Calculated properties

[r2SCAN shifted to the HSE06 gap] Ag4ScF7 [C2/m]: b-axis refractive index at 589 nm = 1.73, 589 nm refractive index for polarization 38° off the c-axis = 1.75, index of refraction at 25° to the a-axis for a wavelength of 589 nm = 1.80
[r2SCAN+rVV10 shifted to the HSE06 gap] TlPbBr3 [R3c]: ordinary refractive index at 589 nm = 2.31, real part of the refractive index for E ∥ c at 589 nm = 2.24
[r2SCAN+U shifted to the HSE06 gap] CrSbPoO6 [P-31c]: ordinary refractive index at 589 nm = 2.34, real part of the refractive index for E ∥ c at 589 nm = 2.30
[r2SCAN shifted to the HSE06 gap] CsPd(SO4)2 [C2/m]: index of refraction at 40° to the a-axis for a wavelength of 589 nm = 1.83, 589 nm refractive index for polarization 36° off the c-axis = 2.02, b-axis refractive index at 589 nm = 2.05
[r2SCAN+rVV10 shifted to the HSE06 gap] KCaIBr2 [Cmcm]: refractive index at 589 nm for light polarized along a = 1.82, b-axis refractive index at 589 nm = 1.82, real part of the refractive index for E ∥ c at 589 nm = 1.85
[r2SCAN+rVV10 shifted to the HSE06 gap] KAlS4 [P-1]: n (λ = 589 nm, E at 47° to b) = 1.94, n (λ = 589 nm, E at 43° to b) = 2.09, index of refraction at 20° to the a-axis for a wavelength of 589 nm = 2.36
[r2SCAN+rVV10 shifted to the HSE06 gap] C13H14AgClN2O4S2 [P-1]: index of refraction at 38° to the a-axis for a wavelength of 589 nm = 1.64, 589 nm refractive index for polarization 43° off the c-axis = 1.94, n (λ = 589 nm, E at 25° to b) = 2.01
[r2SCAN shifted to the HSE06 gap] Rb2PtBr2F4 [I4/mmm]: ordinary refractive index at 589 nm = 1.70, real part of the refractive index for E ∥ c at 589 nm = 2.28
[r2SCAN+rVV10 shifted to the HSE06 gap] Sr3PbBr6Cl2 [C2/m]: 589 nm refractive index for polarization 20° off the c-axis = 1.84, index of refraction at 16° to the a-axis for a wavelength of 589 nm = 1.89, b-axis refractive index at 589 nm = 1.89
[r2SCAN+U shifted to the HSE06 gap] CoMn2Fe3(PO4)6 [P1]: 589 nm refractive index for polarization 46° off the c-axis = 1.88, n (λ = 589 nm, E at 51° to b) = 2.19, index of refraction at 30° to the a-axis for a wavelength of 589 nm = 2.29
[r2SCAN+U shifted to the HSE06 gap] Ba2Fe3O8 [P-1]: 589 nm refractive index for polarization 38° off the c-axis = 2.19, n (λ = 589 nm, E at 46° to b) = 2.56, index of refraction at 33° to the a-axis for a wavelength of 589 nm = 2.90
[r2SCAN shifted to the HSE06 gap] LiSr2CuAs2 [P-6m2]: ordinary refractive index at 589 nm = 3.47, real part of the refractive index for E ∥ c at 589 nm = 3.45
[r2SCAN+rVV10 shifted to the HSE06 gap] CaTcCl6 [C2/m]: refractive index along a* (λ = 589 nm) = 1.90, b-axis refractive index at 589 nm = 1.90, real part of the refractive index for E ∥ c at 589 nm = 1.97
[r2SCAN shifted to the HSE06 gap] Nb4Rh5Bi5 [I-4]: ordinary refractive index at 589 nm = 6.12, real part of the refractive index for E ∥ c at 589 nm = 6.40
[r2SCAN shifted to the HSE06 gap] NaYCr2O8 [I-4m2]: ordinary refractive index at 589 nm = 2.14, real part of the refractive index for E ∥ c at 589 nm = 2.27
[r2SCAN+rVV10 shifted to the HSE06 gap] C8H20Ga2O2 [P-1]: 589 nm refractive index for polarization 29° off the c-axis = 1.57, index of refraction at 21° to the a-axis for a wavelength of 589 nm = 1.60, n (λ = 589 nm, E at 37° to b) = 1.63